We ran r2SCAN+rVV10 on the reaction Ru(C6H6)(chd·H)* + H2 → Ru(chd·H)(H2)* + C6H6 (with the co-reactant's H-H bond parted) on amorphous Si3N4 with 4.3 NH2 and 4.3 NH per nm², carrying the product of N-H* + Ru(C6H6)(chd) → N-Ru(C6H6)(chd·H)* (1.16 nm² of surface per supercell) (remark: one patch of a glass that a learned potential made; the precursor's own reaction is doubtful; the slab has a lower form) and found that its d_TS(Ru–H) of the bond formed in the reaction is 2.44 angstrom, its Ru-C interatomic distance at the TS geometry (shorter of two bonds broken in the reaction) is 2.15 angstrom, its ruthenium–carbon distance in the transition state for the longer of the two such bonds broken in the reaction is 2.20 angstrom, its TS imaginary frequency (lower bound) is 285 cm^-1 and its zero-point energy correction to the transition-state energy relative to the separated reactants is 0.11 eV.
When the reaction Ru(dmbd)(CO)2* + H2 → Ru(dmbd)(CO)(H2)* + CO on a-HfO2 with 6.7 OH groups per nm² after chemisorption of Ru(DMBD)(CO)3 as Ru(DMBD)(CO)2* with loss of CO (1.19 nm² of surface per supercell) is calculated with r2SCAN+rVV10 (remark: one patch of a glass that a learned potential made; the precursor's own reaction is doubtful; the saddle covers only part of the step), the d_TS(Ru–H) of the bond formed in the reaction is 2.68 angstrom, the Ru–C separation at the saddle point for the bond that breaks is 4.15 angstrom and the TS imaginary frequency (lower bound) is 102 cm^-1.